HSE run on YScGaN3 (space group P3m1), on the lattice of YScAlN3 finished: calculated smallest direct gap = 2.864 eV
PET-OMat-S (machine-learned potential) run on MgHg5Se3Te3 (space group P3m1) finished: volume = 33.2 Å³ per atom